Calculated properties

SevenNet-0 (machine-learned potential) gives LaYNb2O8 (space group C2) a bulk modulus of 109 GPa.

MACE-MPA-0 (machine-learned potential) gives Ba$_2$NbO$_6$Ti (space group Fm$\bar{3}$m) a bulk modulus of 156 GPa.

MACE-MPA-0 (machine-learned potential) predicts that CdHgSTe (space group R3m) has a bulk modulus of 38 GPa.

PET-OMat-S (machine-learned potential) gives C$_2$N$_4$Nb$_3$Ta$_3$ (space group Pm) a bulk modulus of 283 GPa.

r2SCAN+D3(BJ) predicts that AlAsInSb (space group P3m1) has a bulk modulus of 59 GPa.

PBEsol predicts that AlLu$_2$O$_6$Sc (space group R3) has a bulk modulus of 179 GPa.

PET-OMat-S (machine-learned potential) predicts that ordered Hf$_{0.5}$Zr$_{0.5}$N (space group P4/mmm) has a bulk modulus of 247 GPa.

r2SCAN+D3(BJ) gives CdI2-type MgI2 (space group P-3m1) a bulk modulus of 17 GPa.

PET-OMAD-S (machine-learned potential) predicts that ordered Sr$_{0.75}$Ca$_{0.25}$Si$_2$ (space group C222) has a bulk modulus of 57 GPa.

PET-OMat-S (machine-learned potential) predicts that AgCo (space group P$\bar{6}$m2) has a bulk modulus of 125 GPa.

PET-OMAD-S (machine-learned potential) gives AsGaInP (space group Pm) a bulk modulus of 64 GPa.

PET-MAD-S 1.6 (machine-learned potential) predicts that ordered Sn$_{0.5}$Ge$_{0.25}$Si$_{0.25}$ (space group Pmm2) has a bulk modulus of 53 GPa.

MACE-MPA-0 (machine-learned potential) gives Ni$_3$Pt$_2$Ru (space group C2/m) a bulk modulus of 230 GPa.

PET-OMat-S (machine-learned potential) predicts that Ge$_2$NiPd (space group Pmn2$_1$) has a bulk modulus of 122 GPa.

r²SCAN predicts that Br$_2$ClIK$_4$ (space group I4/mmm) has a bulk modulus of 18 GPa.

SevenNet-l3i5 (machine-learned potential) gives As$_2$Ga$_3$InN$_2$ (space group Pm) a bulk modulus of 71 GPa.

r2SCAN+D3(BJ) predicts that AgTl (space group Pm$\bar{3}$m) has a bulk modulus of 56 GPa.

PBE predicts that Ga$_2$N$_3$Sc (space group Cm) has a bulk modulus of 154 GPa.

MACE-MPA-0+D3(BJ) (machine-learned potential) gives HfO$_8$SiTiZr (space group I$\bar{4}$m2) a bulk modulus of 207 GPa.

PBEsol gives N$_2$ScY (space group P4/mmm) a bulk modulus of 186 GPa.

MACE-MPA-0+D3(BJ) (machine-learned potential) predicts that AlCu$_2$InO$_4$ (space group C2/m) has a bulk modulus of 147 GPa.

MACE-MPA-0 (machine-learned potential) gives LiAg3O2 (space group R-3m) a bulk modulus of 60 GPa.

PBEsol gives ordered In$_{0.5}$Ga$_{0.5}$N (space group Pmn2$_1$) a bulk modulus of 156 GPa.

SevenNet-l3i5 (machine-learned potential) gives Hf$_4$N$_6$TiZr (space group Cm) a bulk modulus of 258 GPa.

r2SCAN+rVV10 gives Al$_5$BN$_6$ (space group P$\bar{6}$2m) a bulk modulus of 110 GPa.

PET-OMat-S (machine-learned potential) predicts that AgBiS (space group Pnma) has a bulk modulus of 33 GPa.

PET-OMAD-S (machine-learned potential) predicts that GeMg$_3$N$_6$Si$_2$ (space group P31m) has a bulk modulus of 149 GPa.

SevenNet-0 (machine-learned potential) gives Be$_3$O$_4$Zn (space group Amm2) a bulk modulus of 167 GPa.

PBE predicts that FHfN (space group Pmn2$_1$) has a bulk modulus of 127 GPa.

MACE-MPA-0 (machine-learned potential) gives Cl$_6$CsRbSn (space group F$\bar{4}$3m) a bulk modulus of 8 GPa.

r²SCAN predicts that ordered Si$_{0.125}$Ge$_{0.875}$ (space group P$\bar{4}$3m) has a bulk modulus of 75 GPa.

MACE-MPA-0 (machine-learned potential) predicts that NiPt$_3$Si$_4$ (space group Pm) has a bulk modulus of 179 GPa.